First-principles data

Formula	Space group	Case	Theory	Remark	Result
cubic scandium nitride(1 1 0) surface	-	8.0 Å thick film	DFT-LDA	-	N(E) within ~0.2 eV of E_F 0.131 states/eV per atom
SnGe	P63/mmc	-	PW91	doubtful	N(E) within ~0.2 eV of E_F 0.496 states/eV per atom
TiTaSi4(1 1 0) surface	F222	8.2 Å thick film	DFT (PBE)	-	N(E) within ~0.2 eV of E_F 0.512 states/eV per atom
nickel germanide(0 1 0) surface	Pmmn	5.0 Å thick film	DFT (PBE)	-	N(E) within ~0.2 eV of E_F 0.435 states/eV per atom
RuCoAl2	P4/mmm	-	DFT (PBE)	-	N(E) within ~0.2 eV of E_F 0.555 states/eV per atom; average v_F 3.915 10⁵ m/s
CaAl2C2(1 1 0) surface	P2/m	10.0 Å thick film	DFT (PBE)	-	N(E) within ~0.2 eV of E_F 0.217 states/eV per atom
HfSTe	P3m1	free-standing 2D crystal, 1L	rev-vdW-DF2	-	N(E) within ~0.2 eV of E_F 0.156 states/eV per atom
hcp yttrium(0001) surface	-	13.9 Å thick film	DFT-LDA	-	N(E) within ~0.2 eV of E_F 2.145 states/eV per atom
Ta2W2CN3	P3m1	-	DFT (PBEsol)	-	N(E) within ~0.2 eV of E_F 0.251 states/eV per atom
W2MoSi6(1 0 0) surface	C2/m	7.8 Å thick film	WC	-	N(E) within ~0.2 eV of E_F 0.569 states/eV per atom
RhPd2	P-3m1	-	DFT (PBEsol)	-	N(E) within ~0.2 eV of E_F 1.879 states/eV per atom; average v_F 3.010 10⁵ m/s
Cr2Tl	I4/mmm	(100) surface, 4.5 Å film	DFT (PBE)	doubtful	N(E) within ~0.2 eV of E_F 0.974 states/eV per atom